Calculated properties

When a random alloy of V$_2$O$_{4.875}$Te$_{0.125}$ (Pmmn, #59) is calculated with r2SCAN+rVV10 (remark: The cell didn't keep the structure that is given, since its atoms moved up to 2.7 Å from their sites, so its values are those of a distorted form), the volume is 13 Å³/atom.
We ran r2SCAN on a random alloy of (Al$_x$Co$_{1-x}$)$_2$O$_3$ (x = 0.9375) (R$\bar{3}$c, #167) and found that its volume is 8 Å³/atom.
When a (001)-oriented surface of O$_8$P$_2$SrV (C2/m, #12) (half a plane of Sr termination above O) is calculated with r2SCAN+U, the outer atoms move out from slab middle (Sr) is -0.40 Å.
When a neutral vacancy on the Ga sublattice in GaH$_2$K (Cmcm, #63) (Ga-rich) is calculated with r2SCAN, the unrelaxed formation energy is 4.65 eV and the change of net moment is 1 μB.
We ran HSE06 on an Al–Al defect pair (Al$_{\mathrm{La}}$–Al$_{\mathrm{La}}$) in hexagonal La$_2$O$_3$ (remark: some electrons of Al_La–Al_La(-2) may be the host's own) and found that its transition level above valence band (0/-2) is 4.97 eV and its transition level below conduction band (0/-2) is 0.34 eV.
When a Li-on-Mg substitution in MgNa$_2$O$_{12}$Si$_5$ (P2/c, #13) is calculated with r2SCAN with HSE06 band edges, the zero phonon line (electron capture at charge 0) is 4.80 eV, the relaxation energy (electron capture at charge 0) is 1.82 eV, the mean phonon energy (electron capture at charge 0) is 73 meV, the lower bound on the Huang Rhys factor (electron capture at charge 0) is 25.1, the classical barrier to nonradiative capture (electron capture at charge 0) is 1.21 eV and the emission peak if radiative (electron capture at charge 0) is 2.98 eV.
When Si vacancy in wollastonite (CaSiO3) (P-1) (site 2i at 0.23 0.55 0.32) is calculated with HSE06 (remark: further charges may be stable), the transition level above valence band (+2/+1) is 1.22 eV, the transition level below conduction band (+2/+1) is 5.45 eV, the transition level above valence band (+1/0) is 1.66 eV, the transition level below conduction band (+1/0) is 5.00 eV, the transition level above valence band (0/-1) is 1.94 eV and the transition level below conduction band (0/-1) is 4.72 eV.
When a (100)-oriented surface of BiCaFO$_2$ (P2$_1$/m, #11) (F termination above CaBi, from the bulk band edges) is calculated with HSE06, the electron affinity is 2.8 eV.
When a S-on-Zn antisite defect in ordered Hg$_{0.5}$Zn$_{0.5}$S (Cm, #8) (2a site at (0.49, 0, 0.48)) is calculated with HSE06, the transition level above valence band (+4/+3) is 0.09 eV, the transition level below conduction band (+4/+3) is 1.43 eV, the transition level above valence band (+1/0) is 0.59 eV and the transition level below conduction band (+1/0) is 0.93 eV.
We ran r2SCAN on a B–Ga defect pair (B$_{\mathrm{Mg}}$–Ga$_{\mathrm{Mg}}$) in periclase (MgO) and found that its binding energy (positive if they attract) (B_Mg(+1) + Ga_Mg(+1) → B_Mg–Ga_Mg(+2)) is 0.02 eV and its binding energy (positive if they attract) (B_Mg(+1) + Ga_Mg(-1) → B_Mg–Ga_Mg(0)) is 1.33 eV.
We ran r2SCAN with HSE06 band edges on a N-on-O substitution in F$_2$O$_4$Pb$_2$S (C2/c, #15) (Wyckoff site 8f, x = 0.09, y = 0.36, z = 0.29) and found that its transition level above valence band (+1/0) is 0.66 eV, its transition level below conduction band (+1/0) is 4.39 eV, its transition level above valence band (0/-1) is 1.32 eV and its transition level below conduction band (0/-1) is 3.73 eV.
When a (103)-oriented surface of Al$_3$CoMn$_2$ (P4/mmm, #123) (MnAl termination above CoAl) is calculated with r2SCAN, the work function is 4.7 eV.
We ran r2SCAN+U on a (01$\bar{1}$)-oriented surface of Cs$_2$N$_4$NiO$_{12}$ (P$\bar{1}$, #2) (O termination above O and 2 Cs) and found that its surface energy is 0.1 J/m2.
When a F-on-S substitution in O$_2$SSeSr$_2$Zn$_2$ (P3m1, #156) is calculated with r2SCAN with HSE06 band edges (remark: further charges may be stable), the transition level above valence band (+1/-1) is 2.21 eV and the transition level below conduction band (+1/-1) is 0.89 eV.
We ran HSE06 on Nb on Zr's site next to Y on Zr's site in monoclinic ZrO2 (P21/c) (remark: shallow levels aren't counted) and found that its highest stable charge is 1 e and its lowest stable charge is -2 e.
We ran r2SCAN+rVV10 on the (110) surface of CuHg2AlTe4 (Pmn21) (ending in Al over Te, from the bulk band edges) and found that its electron affinity is 4.4 eV.
When a Cl-on-O antisite defect in tetragonal BiClO (P4/nmm, #129) is calculated with r2SCAN+rVV10 with HSE06 band edges, the transition level above valence band (+1/0) is 3.58 eV and the transition level below conduction band (+1/0) is 0.00 eV.
We ran r2SCAN on the (001) surface of Cu7Ag (P4/mmm) (ending in Ag over Cu and, on the other side, ending in Cu over Cu, Cu, Cu, Cu, Cu and Cu) and found that its mean surface energy is 1.25 J/m² and its mean tensile surface stress averaged over directions is 1.6 N/m.
When O$_6$Sn$_5$ (P2$_1$/c, #14) is calculated with r2SCAN+rVV10, the formation energy is -1.6 eV/atom.
We ran r2SCAN on a (001)-oriented surface of MnP-type AsFe (As termination above Fe) and found that its moment within spheres of topmost atoms (Fe) is 2.79 μB.
We ran r2SCAN on the (10-10) surface of Ni31Si12 (P321) (ending in Ni over Ni2Si) and found that its tensile surface stress averaged over directions is 2.8 N/m.
When a (001)-oriented surface of AlFeMgO$_4$ (P4$_1$22, #91) (half a plane of Mg termination above O) is calculated with r2SCAN+U, the outer atoms move out from slab middle (Mg) is -0.68 Å.
When the hexagonal Bi2FeTb6 (10-10) surface (P-62m) (terminated by Tb over Bi and Tb) is calculated with r2SCAN+rVV10, the outer atoms move out from slab middle (Tb) is -0.24 Å.
We ran r2SCAN on a (001)-oriented surface of Ge$_2$W (I4/mmm, #139) (Ge termination above W) and found that its tensile surface stress averaged over directions is 2.5 N/m.
When interstitial As in InAl2As3 (Cc) (in the growth that favours it most) is calculated with r2SCAN+rVV10 with HSE06 band edges (remark: further charges may be stable), the formation energy with Fermi level in mid gap is 3.28 eV.
We ran r2SCAN on a (11$\bar{1}$)-oriented surface of CaO$_4$W (P2/c, #13) (O termination above O and O) and found that its outer atoms move out from slab middle (O) is 0.37 Å.
When a C–Hf defect pair (C$_{\mathrm{Si}}$–Hf$_{\mathrm{Si}}$) in quartz (O$_2$Si) (P3$_2$21, #154) is calculated with r2SCAN (remark: C_Si–Hf_Si(-2) can rearrange into a lower defect; C_Si–Hf_Si(-2) has rearranged away from the named sites; the host may rearrange around C_Si–Hf_Si(-2); C_Si–Hf_Si can rearrange into a lower defect; some electrons of C_Si(-2) may be the host's own; the host may rearrange around C_Si(-2)), the binding energy (positive if they attract) (C_Si(-2) + Hf_Si(0) → C_Si–Hf_Si(-2)) is 2.31 eV.
We ran r2SCAN with HSE06 band edges on interstitial Al in Al4SiO8 (C2/m) (remark: further charges may be stable) and found that its emission width at 300 K (hole capture at charge +2) is 0.98 eV.
When a (100)-oriented surface of AlMgNO (Pca2$_1$, #29) (MgAlN termination above O, from the bulk band edges) is calculated with r2SCAN, the electron affinity is 1.9 eV.
We ran r2SCAN+rVV10 with HSE06 band edges on a Cu-on-Zr antisite defect in Cu$_2$Te$_3$Zr (C2/m, #12) (Δμ at the growth limit of lowest defect ΔH$_f$) (remark: further charges may be stable) and found that its formation energy with Fermi level at valence band top (charge -2) is 1.38 eV.
We ran DD-RSH-CAM on a N-on-Te substitution in Cu$_2$GaInSe$_2$Te$_2$ (C2, #5) and found that its transition level above valence band (0/-1) is 0.03 eV and its transition level below conduction band (0/-1) is 1.26 eV.
When a (001)-oriented surface of tetragonal FOY (P4/nmm, #129) (half a plane of F termination above Y, from the bulk band edges) is calculated with HSE06, the ionization potential is 7.9 eV.